Simulation summary

When In3GaSe4 in P3m1 (+2% biaxial strain in the (0001) plane) is calculated with PBE+D3(BJ), the lattice constant a is 4.033 Å, the lattice constant c is 16.33 Å, the ρ is 5.268 g cm⁻³, the mean nearest-neighbour distance is 2.629 Å, the shortest In nearest-neighbour distance is 2.623 Å and the longest In–X distance (X = first-shell neighbor) is 2.785 Å.